| Compound | Symmetry | Theory | Mean interband ε2 from 800 to 2500 nm |
|---|---|---|---|
| Ba$_3$Pt$_2$Au | #65 | DFT-r2SCAN | 5.7 |
| ZrRuZn$_2$ | #59 | DFT-r2SCAN | 26 |
| TiCoRuZn | #99 | DFT-r2SCAN | 37 |
| YPt$_3$ | #194 | DFT-r2SCAN | 31 |
| CaCrNiP$_2$ | #119 | DFT-r2SCAN | 20 |
| La$_2$MgAu$_3$Ge$_4$ | #115 | DFT-r2SCAN | 28 |
| MnPd$_2$Cu | #139 | DFT-r2SCAN | 21 |
| Sc$_2$SbP | #166 | DFT-r2SCAN | 13 |
| Th3Ir2Ge4 | C2/m | DFT-r2SCAN | 33 |
| W$_5$RuIr$_4$ | #123 | DFT-r2SCAN | 26 |
| Sc3Sb2Te | P63/mmc | r2SCAN+rVV10 | 16 |
| Sc3Ru5Si2 | P4/mbm | DFT-r2SCAN | 28 |
| VWCr | I4mm | DFT-r2SCAN | 45 |
| DyCr$_2$Si$_2$ | #139 | DFT-r2SCAN | 19 |
| CaAu$_4$Zn | #63 | DFT-r2SCAN | 46 |
| Ir6Zn5Si | Immm | DFT-r2SCAN | 18 |
| Rh$_2$HfGe | #63 | DFT-r2SCAN | 16 |
| DyIrSi | #62 | DFT-r2SCAN | 23 |
| CaPt5P2 | Immm | DFT-r2SCAN | 31 |
| Zr2AgGa3 | Cm | DFT-r2SCAN | 33 |
| Pd$_5$GaSi | #123 | DFT-r2SCAN | 27 |
| CaNbRh2 | P4/mmm | DFT-r2SCAN | 28 |
| Y5AlTe4 | I4/m | r2SCAN+rVV10 | 10 |
| Pt6AuAl | P4/mmm | DFT-r2SCAN | 47 |
| TaNb2Ge | I-4 | DFT-r2SCAN | 48 |
| Y$_8$GeP$_3$Te$_3$ | #166 | r2SCAN+rVV10 | 9.4 |
| La$_3$InO$_3$ | #12 | DFT-r2SCAN | 5.9 |
| LaTa$_2$Al$_4$ | #139 | DFT-r2SCAN | 32 |
| Sc$_4$CBi$_2$ | #139 | DFT-r2SCAN | 21 |
| SrLaIr | P21/m | DFT-r2SCAN | 31 |
| Pt$_4$BiP | #12 | DFT-r2SCAN | 41 |
| Mg$_4$RhPtGe$_2$ | #187 | DFT-r2SCAN | 18 |